crystal, space group, case, method, remark, result
hexagonal TaW₂C₃, "P6̄m2, no. 187", "(112̄0) facet, 5.9 Å thick", r²SCAN, -, density of states within about 0.2 eV of the Fermi level 0.535 states/eV per atom
SiS₂, -, freestanding sheet, GGA-PBEsol, doubtful: it includes the strain energy of another functional's geometry, formation energy -0.7 eV/atom
marcasite-type FeSe₂, -, "(010) facet, 17.4 Å thick", GGA-PBEsol, doubtful, ionization energy 4.9 eV
orthorhombic PdNiGe₂, "Pmn2₁, no. 31", "(100) facet, 7.0 Å thick", r²SCAN, -, mean distance to the nearest neighbour 2.365 Å; distance between the film's outermost nuclei 5.228 Å; shortest distance between two atoms 2.286 Å
triclinic Si₆ON₇, "P1, no. 1", dopants on nearby sites, PBE+D3, doubtful: it includes the strain energy of another functional's geometry, interaction energy of the pair (negative for attraction) -1.607 eV
tetragonal ordered Hf₀.₅Zr₀.₅O₂, "I4̄m2, no. 119", "point defect F_O (next to 1 Hf and 2 Zr), x_F = 25%", LAK, -, net spin moment of the cell 0.977 μB; largest spin moment on one atom 0.695 μB
trigonal PtSb₂, "P3̄m1, no. 164", "(112̄0) facet, 3.9 Å thick", GGA-PBEsol, -, work function 4.7 eV
rhombohedral BiAlO₃, "R3c, no. 161", "point defect Sn_Bi, 1 out of 8", HSE06@PBE, -, calculated widest gap near the Fermi level 1.315 eV; calculated gap between filled and empty levels 1.042 eV; net spin moment of the cell 0.999 μB; largest spin moment on one atom 0.266 μB
HfCr2, P63/mmc, "(10-10) surface, 8.6 Å film", r²SCAN, -, mean distance to the nearest neighbour 2.488 Å; distance between the film's outermost nuclei 7.225 Å; shortest distance between two atoms 2.208 Å
BiSbTe₃, -, freestanding sheet, GGA-PBEsol, -, lattice constant a 4.287 Å; lattice constant b 7.440 Å; height between the outermost atoms 7.471 Å
tetragonal ordered Ti₀.₅Zr₀.₅N, "P4/mmm, no. 123", "point defect Hᵢ⁰, 32-atom simulation cell, with respect to the elemental phases", PET-OMAD-S (machine-learned potential), -, formation energy 1.5 eV
orthorhombic ordered Ga₀.₄Al₀.₆As, "Imm2, no. 44", "(100) facet, 8.1 Å thick", GGA-PBE, -, calculated smallest direct gap 1.167 eV
CdTeMoO6, P-421m, -, TPSS, -, mean electron effective mass 1.58 m_e
monoclinic ordered Hf₀.₂₅Zr₀.₂₅Ti₀.₅O₂, "Pm, no. 6", "point defect Zr_Ti⁰ (site 1 of 2), calculated in a cell of 24 atoms", GGA-PBEsol, -, mean outward shift of the defect site's first shell of neighbours 0.105 Å; largest shift of a host atom 0.391 Å
rhombohedral ordered Ba₀.₂₅Sr₀.₇₅Si₂, "R32, no. 155", -, r2SCAN+rVV10, -, bulk modulus 63 GPa
monoclinic AuIn₂Sn₂, "C2/m, no. 12", "(001) facet, 6.4 Å thick", GGA-PBE, -, density of states within about 0.2 eV of the Fermi level 0.443 states/eV per atom